First-principles data

compound	symmetry	case	functional	remark	result
bare Cu(111) substrate	-	ordered monolayer of the carboxylic acid C13H23F3O2 (R-COOH → RCOO* + ½ H2, R = 12,12,12-trifluorododecyl), packing density 3.04 molecules/nm², 1 per supercell	rev-vdW-DF2	this kind of calculation missed its lab check; such changes were mostly too negative	ΔWF upon coating -0.24 eV
c-elemental silicon	-	iridium at a substitutional site, charge +1, atom: Si with 1 Ir at 2.33 Å and 3 Si at 2.38 Å, 2.3 Å from the defect	HSE06 ΔSCF on r2SCAN geometries	such values missed their lab check; one k-point can split like atoms by about 0.3 eV; the frozen core may make Si's shifts 10 to 20% too large	Si 2p core-level shift relative to the perfect crystal 0.48 eV
m-hafnium(IV) oxide	-	cobalt incorporated on the hafnium sublattice, total magnetic moment 5 μB for q = 0 and 4 μB for q = -1	DD-r2SCAN	the same atoms are lower as another defect; such values missed their lab check	accepting-mode phonon energy ħΩ for charge state 0, along the 0/-1 configuration coordinate 27 meV; E_rel (q = -1, from the q = 0 geometry) 1.38 eV; Huang–Rhys factor S for relaxation in charge state -1 from the geometry of charge state 0 41; accepting-mode phonon energy ħΩ for charge state -1, along the 0/-1 configuration coordinate 29 meV; spectral width of the emission at T = 0 K (e⁻ capture, initial q = 0) 0.54 eV
InGaZnO4 (amorphous, quench rate = 3 K/ps)	-	Zn atom (neighbours O at 1.97, 2.02, 2.04 and 2.06 Å; nearest metal Zn at 2.80 Å; 4.6 Å from the defect) at an O vacancy (charge +1; the missing O was bonded to 1 Ga and 3 Zn; nearest metals Ga at 1.8 Å, Zn at 2.1 Å, Zn at 2.9 Å, Zn at 3.1 Å and Ga at 3.3 Å)	LAK on r2SCAN geometries	a learned potential made the glass; it may ionize in a larger cell; this form is never the stable one in HSE06	l = 0 component of the spin population in the atom's PAW augmentation sphere 0.003 electrons; p-orbital spin population in the atom's PAW sphere 0.002 electrons; l = 2 spin population in the atom's PAW augmentation sphere 0.002 electrons
SiO2(0001) (α-quartz, 9.7 geminal SiOH/nm²)	-	ordered monolayer of the aminosilane C10H17NSi (O-H* + R-SiMe2(NMe2) → O-SiMe2R* + HNMe2, R = phenyl)	optB88-vdW on rev-vdW-DF2 geometries	not checked against measurements; a small difference, which magnifies errors; at one density or more, includes a rearrangement of the surface	differential reaction energy per molecule from 2.44 to 3.25 molecules/nm² (negative = favorable) 1.2 eV
gas-phase ion-pair formation e⁻ + GeMe3F → GeMe2F⁺ + CH3⁻ + e⁻	-	-	CCSD(T)//ωB97X-D3(BJ)	not checked against measurements	thermochemical reaction threshold ΔE(0 K) 10.52 eV
electron-attachment-induced fragmentation of vapor-phase SiHCl2I into SiHCl2⁻ and neutral I	-	-	B2GP-PLYP-D3(BJ)//ωB97X-D3(BJ)	not checked against measurements	thermochemical reaction threshold ΔE(0 K) 0.87 eV
one F atom replacing one O atom in amorphous In-Ga-Zn oxide (In:Ga:Zn atomic ratio 10:1:1)	-	fluorine incorporated as fluoride, binding zinc at 2.18 Å and two indium atoms at 2.20 and 2.33 Å, defect charge +1	DFT-r2SCAN	a learned potential made the glass	highest harmonic frequency from a partial Hessian of the defect atoms only 323 cm⁻¹; q_Bader of that F -0.80 e
reaction 2 Al(CH3CH(CH2)CH3)3(g) + Cu(acac)2(g) → CuAl2(s) + 2 Hacac(g) + 6 CH3C(CH2)CH3(g) + 2 H2(g)	-	Hacac: acetylacetone (enol), acac: acetylacetonate	RPBE//rev-vdW-DF2	this method missed its lab check, putting depositions too far uphill	ΔE_rxn (electronic) 1.11 eV; ΔG_rxn (200 °C, each gas at 1 bar) -4.70 eV; ΔG_rxn (300 °C, each gas at 1 bar) -5.76 eV; ΔG_rxn (400 °C, each gas at 1 bar) -6.81 eV
solid Nb(C2H6Se)Cl5 (C2H6Se has SMILES C[Se]C)	-	molecular crystal, space group Cmc21, 2 formula units per primitive cell	r2SCAN+rVV10//rev-vdW-DF2	the same calculation in rev-vdW-DF2 missed its lab check on differences between like compounds	vibrationless sublimation energy Δ_subE at 0 K 100.7 kJ/mol; ΔH_sub(298 K) 96.0 kJ/mol
adatom of boron on the (111)-oriented platinum surface	-	2.1 B atoms per nm², energetically preferred site	RPBE on rescaled rev-vdW-DF2 geometries	the same calculation in rev-vdW-DF2 missed its lab check on pure metals	Ead of B with μ_B = E(BH3) − (3/2) E(H2) (gas-phase molecules, negative if exothermic) -1.36 eV
the reaction SiHBr3* → SiHBr2* + Br* on Si-terminated Mo3Si(110)	-	-	rev-vdW-DF2	it probably has a faster way to split; DFT didn't follow the whole path	TS Br···Si distance (bond cleavage) 2.21 angstrom; imaginary frequency of the transition state (magnitude, rigid slab) 34 cm⁻¹; Bader charge on the adsorbate in the transition state (net) -0.08 e; zero-point energy correction to the forward activation energy -0.03 eV
interstitial N in a heterostructure of amorphous HfO2 between TaN(001) electrodes carrying 4.8 extra O per square nanometre	-	1.6 angstrom from the electrode's outer atomic plane at interface no. 1, 8.0×10¹³ per square centimetre	LAK	one site in one model; not checked against measurements	defect formation energy at the electrode Fermi level, referenced to N2 molecules 0.09 eV
amorphous indium-niobium oxide with a cation ratio of In:Nb = 5:1	-	-	DFT-HSE06	a learned potential made the glass; not checked against measurements	VBM projected onto In, as a share of the total 5 %; VBM projected onto Nb, as a share of the total 1 %; VBM projected onto O, as a share of the total 94 %
an O vacancy in amorphous In-Ga-Zn oxide (In:Ga:Zn = 1:3:2)	-	168-atom sample no. 6	HISS + transition-state theory with r2SCAN prefactors	a learned potential made the glass; not checked against measurements	effective activation energy of defect diffusion, charge state +2, 100 to 400 °C 1.90 eV; Arrhenius pre-exponential of the diffusivity as log10(D0 in cm²/s), q = +2, T = 100–400 °C -2.5
adsorbed NH2NH on Hf/N-terminated HfN(100)	-	-	RPBE//rev-vdW-DF2	the same calculation in rev-vdW-DF2 missed its lab check; the program warned about an electronic state	formation energy (reference species: NH3(g), H2(g)) 0.86 eV
the reaction CH3C(O)CCHC(CCH)CH(C)CH2* → CH2CH(C)C(CCH)CHC* + CH3CO* on Ru(10-15)	-	-	harmonic transition-state theory on optB88-vdW//rev-vdW-DF2	the same calculation in rev-vdW-DF2 missed its lab check on barriers	log10 of the rate constant of the forward reaction in s⁻¹ at 200 °C 6.1; log10 of the rate constant of the forward reaction in s⁻¹ at 300 °C 7.3; log10 of the rate constant of the forward reaction in s⁻¹ at 400 °C 8.2; log10 of the site-normalized backward rate constant in s⁻¹ at unit coverages, 300 °C 8.1
gaseous SnH2(PH3)	-	name: dihydrido(phosphine)tin	ωB97X-D3(BJ)	-	distance from central Sn to ligand H 1.768 angstrom; R_Sn–P 2.653 angstrom; ∠H–Sn–H 92 °; H-Sn-P bond angle 81 °
GaN (wurtzite), Lu content 25% of cation sites	-	fully relaxed Ga36Lu12N48 supercell, one special quasi-random structure	r2SCAN+rVV10	not checked against measurements	squared thickness-mode coupling factor k_t² 7.6 %
hafnium disilicide	Cmcm	vacancy on the silicon sublattice	r2SCAN + transition-state theory with r2SCAN vibrations	this method missed its lab check on diffusion in compounds	lg D of the migrating defect in the [100] direction (a axis), D in cm² s⁻¹, 300 °C -14.9
P-decorated Σ5 (310)[001] symmetric tilt grain boundary in bcc Mo	-	boundary loaded with 1.27 solute atoms per nm²	DFT-PBEsol	the same calculation in r2SCAN missed its lab check	min. E_seg, E(most stable segregation site) − E(most stable site in bulk Mo) -1.47 eV
the Mo vacancy on Al-terminated A15 Mo3Al(111)	-	ideal cut, lowest-energy termination	DFT-PBEsol	not checked against measurements; its lowest form is Al vacancy plus 2 × Al on Mo's site plus Mo on Al's site; this ideal face wouldn't be stable in equilibrium	effective energy of formation at 300 °C with respect to the bulk stoichiometric crystal -0.54 eV
AlIr	Pm-3m	unsupported (111) film with a thickness of 0.43 nm, made, 5 atomic layers, symmetric Al termination	PBEsol on rescaled r2SCAN geometries	-	density of states at the Fermi level 0.935 states/(eV atom)
boron nitride	F-43m	Li interstitial at the (111) coherent twin boundary, rotation twin, q = +1	PBEsol on r2SCAN geometries	not checked against measurements	minimum segregation energy over sites in the planar fault, for the side of the polar fault on which the defect has the lower energy, negative if bound to the fault -0.635 eV
an interstitial H2 molecule in amorphous In-Zn oxide (In:Zn = 2:1)	-	mean over sites beside voids	HISS + transition-state theory with r2SCAN prefactors	a learned potential made the glass; not checked against measurements; only 4 of 8 sites gave a value	decimal logarithm of the per-second rate of the lowest-barrier step from H2 to a metal-bonded H plus a hydroxyl group at 100 °C, charge 0 4.6; decimal logarithm of the per-second rate of the lowest-barrier step from H2 to a metal-bonded H plus a hydroxyl group at 250 °C, charge 0 6.7; decimal logarithm of the per-second rate of the lowest-barrier step from H2 to a metal-bonded H plus a hydroxyl group at 400 °C, charge 0 7.8
N2H4(ads) on Rh(211)	-	-	detailed balance with unit sticking on RPBE//rev-vdW-DF2	the same calculation in rev-vdW-DF2 missed its lab check on binding energies	log₁₀ of the desorption rate coefficient in s⁻¹ at 200 °C 7.8; log₁₀ of the desorption rate coefficient in s⁻¹ at 300 °C 9.3; log₁₀ of the desorption rate coefficient in s⁻¹ at 400 °C 10.4
Si dangling bond (backed by two O and one Si) with added H near the interface of SiO2 on Si(001) (model 2)	-	within non-crystalline SiO2, 0.9 Å from interface no. 1	DFT-r2SCAN	one site in one model; a nearby site is lower; a lower state of another sort isn't counted; a lower structure may be missing; the same calculation in HSE06 missed its lab check	binding energy with respect to atomic H (positive = exothermic binding), q = 0 → 0 3.75 eV
aq. reaction forming SiF3Cl plus SiH3(NHSiH3) from HCl plus SiF3(N(SiH3)2)	-	1 M undissociated species in pure water, implicit solvent only	ωB97M-V/C-PCM//B3LYP-D4	checked against only a few measurements	reaction Gibbs energy ΔrG at 25 °C -5.1 kJ/mol
Ni(tmeda)Cl adsorbed on Si-terminated NiSi2(111)	-	tmeda: tetramethylethylenediamine	RPBE//rev-vdW-DF2	the same calculation in rev-vdW-DF2 missed its lab check	formation energy referenced to solid Ni and gas-phase CH4, NH3, HCl and H2 6.22 eV
1L-Ga2Se3 (α-In2Se3 type)	-	at +2% biaxial strain, in a form that is polar, but stacked as AbBaC, on the polar form's lattice	DFT (LDA)	not checked against measurements	relative energy with respect to the polar structure 8.23 meV per 5-atom cell
aqueous reaction in which HO2⁻ oxidizes the silicon–silicon bond of SiHF-Si on an edge of the hydrogen-capped ten-silicon cage representing the silicon (100) face	-	3 extra explicit H2O, [etchant] = 1 M, multistep oxidation pathway	PBE0-D3(BJ)/SMD//B3LYP-D4	this method missed its lab check; no saddle was found, so a constrained structure stands in for it	Gibbs energy of activation Δ‡G for TS1 measured from the isolated reactants (formation of the Si-O bond, 25 °C) 26.7 kJ/mol
bare TiN(100)	-	reaction benzaldehyde → C7H6O* (in which its C bonds to the surface's N), 1.16 nm² cell, gas at 10 Pa	transition-state theory on r2SCAN+rVV10	this method missed its lab check on sticking probabilities	log10(ν / s⁻¹) of the reaction out of the adsorbed state at 250 °C 13.5; base-10 logarithm of the unimolecular rate constant from the adsorbed state in s⁻¹ at 250 °C 2.4